DFT results

crystal; space group; case; functional; remark; result
the aqueous conversion of [Fe(C2H4O7P2)(H2O)4]²⁻ (octahedral, quintet, ligand bound by 2 phosphoryl O, protonated at alcohol O) to [Fe(C2H5O7P2)(OH)(H2O)2]²⁻ (trigonal bipyramidal, quintet, ligand bound by 2 phosphoryl O, protonated at alcohol O and phosphoryl O); -; "balanced by liquid water; ligand, in any protonation state: 1-hydroxyethane-1,1-diphosphonate"; ωB97M-V/SMD//B3LYP-D4 with no outer waters; not checked against measurements; standard free energy change ΔG° at 25 °C 7.3 kJ/mol
MgF2 (110); -; ligand transfer F* + Si(CH3)4 → CH3* + SiF(CH3)3, which hands CH3 to a top Mg atom (originally bonded to 5 F), A = 1.58 nm² per surface cell; transition-state theory on HSE06-D3(BJ)//r2SCAN+rVV10; r2SCAN+rVV10 missed its lab check on barriers; "log10 of the rate coefficient in s⁻¹ for crossing the activation barrier from the adsorbed state, 150 °C -17.2; log10 of the rate coefficient in s⁻¹ for crossing the activation barrier from the adsorbed state, 250 °C -11.4; log10 of the rate coefficient in s⁻¹ for crossing the activation barrier from the adsorbed state, 350 °C -7.4"
isolated Nb⁰–Mo⁰ atom pair; -; lowest electronic state found, positive when Mo carries the partial positive charge; scalar-relativistic r2SCAN; -; "μ at 1.3 Å separation -0.75 D; μ at 1.4 Å separation -0.62 D; μ at 1.5 Å separation -0.49 D; μ at 1.6 Å separation -0.39 D; μ at 1.8 Å separation -0.23 D; μ at 2 Å separation -0.27 D"
gas-phase dissociation MoO2MeCl⁻ → MoO2Cl⁻ + CH3; -; -; ωB97M-V//ωB97X-D3(BJ); "not checked against measurements; a ground state's spin is unsure"; dissociation energy D_0 2.64 eV
the gas-phase dissociative electron attachment e⁻ + SnH3(iPr) → SnH2(iPr) + H⁻; -; -; B2GP-PLYP-D3(BJ)//ωB97X-D3(BJ); not checked against measurements; thermodynamic threshold (T = 0 K) 2.62 eV
isolated Mo adatom on W(110) with 25% Zr in the top layer; -; -; r2SCAN+rVV10; the added element's arrangement is assumed; "shortest adatom–W bond length at the global-minimum site 2.48 Å; height above the topmost atom of the clean surface at the most stable adsorption site 1.50 Å; Bader charge in the ground-state adsorption site -0.29 e; adatom local spin magnetic moment, magnitude, by Hirshfeld analysis at the energetically most favorable site 0.00 Bohr magnetons"
surface reaction SiCl2F2* → SiCl2F* + F* on the Ni-terminated δ-Ni2Si(100) surface (axes b < a < c); -; -; r2SCAN+rVV10//rev-vdW-DF2; not checked against measurements; reaction energy relative to isolated adsorbed species, without coadsorbate interactions -0.07 eV
the gas-phase dissociative electron attachment e⁻ + HfCl2(OtBu) → HfCl2 + OtBu⁻; -; -; ωB97M-V//ωB97X-D3(BJ); not checked against measurements; thermodynamic threshold (T = 0 K) 3.47 eV
GaSb; -; phosphorus atom occupying an antimony lattice site (PSb), defect charge q = 0, n_def = 1 × 10^20 cm^-3, T = 300 K, RTA solution; r2SCAN + T-matrix and Boltzmann transport; this method missed its lab check; "frequency below which phonons contribute 50% of κL 1.1 THz; phonon mean free path at 50% cumulative thermal conductivity 580 nm"
TaN; P-6m2, no. 187; ruthenium diffusion by exchange with a vacancy, substituting for N, as a complex with a vacant N site; optB86b-vdW on r2SCAN geometries; "not checked against measurements; may not be converged with the cell's size"; vacancy–solute binding energy, positive for attraction 2.25 eV
wz-Al0.75Sc0.25N with O impurities on 6.25% of anion lattice sites, compensated by vacancies on 2.08% of cation lattice sites; -; (0001) epitaxial film, +1% biaxial strain, alloy modeled by one Al35Sc12N45O3 SQS; LDA; the same calculation in r2SCAN+rVV10 missed its lab check; "ion-clamped dielectric constant perpendicular to c 5.02; out-of-plane optical dielectric constant (parallel to c) 5.22"
H-capped silicon (100)-(2×1) surface, one H on each atom of the dimers; -; reaction Si-H* + HfCp(NMe2)3 → Si-NMe2* + HfH(C5H5)(NMe2)2 (HfCp(NMe2)3 = (cyclopentadienyl)tris(dimethylamido)hafnium), slab cell with a surface area of 1.18 nm²; r2SCAN+rVV10; "this method missed its lab check on barriers; a lower path may exist"; "energy barrier with respect to the adsorbed state 1.09 eV; energy of the transition state with respect to the separated reactants 0.43 eV"
Ni(cyclo[C(CHCH3)CHCHCHCH]) adsorbed on Al/Ni-terminated NiAl(110) precovered with 2.1 I per nm²; -; lateral cell area: 0.94 nm²; rev-vdW-DF2; this method missed its lab check on clean surfaces; "E_form (ref. Ni(s), CH4(g), H2(g)) 6.77 eV; coverage-induced change in adsorption energy from the clean surface (positive if weaker) -0.09 eV"
Mo5Si3(110)-Si surface carrying an atomic C adlayer; -; lateral cell area: 1.01 nm²; optB88-vdW//rev-vdW-DF2; "not checked against measurements; lies above a mixture of thinner and denser layers in rev-vdW-DF2"; average formation energy per adsorbate with respect to CH4 and H2 gases, 4.0 adsorbates/nm² 2.31 eV
theta-Al2O3; -; oxygen–aluminum divacancy (VO–VAl), lowest-energy configuration for each charge state; HSE06; not checked against measurements; "(+1/0) charge transition level above the VBM 0.84 eV; pressure coefficient of ε(+1/0) − EV -15 meV/GPa; pressure coefficient of the energy separation from the (+1/0) level up to the CBM 61 meV/GPa"
Al2BaSi2; Pnma, no. 62; geometry optimized at the r²SCAN level, axis convention b < a < c; LAK + Boltzmann transport with a constant mean free path; "the same calculation in r2SCAN missed its lab check; its Fermi surface is small, so slight doping could change this greatly; the mean Hall coefficient's sign depends on the scattering that is assumed; so anisotropic that a polycrystal's value can lie far from the mean"; "ordinary Hall effect (OHE) coefficient in a weak a-axis magnetic field at 295 K (negative for electrons) 303 ×10⁻¹⁰ m³/C; low-field Hall coefficient R0 for H ∥ b at T = 295 K 23.5 ×10⁻¹⁰ m³/C; initial slope dρ_H/dB of the ordinary Hall resistivity at 295 K for B ∥ c (negative if electron-like) -198 ×10⁻¹⁰ m³/C; ordinary Hall coefficient R0 in the weak-field limit at 295 K, averaged over directions (negative for electron-like carriers) 42.8 ×10⁻¹⁰ m³/C"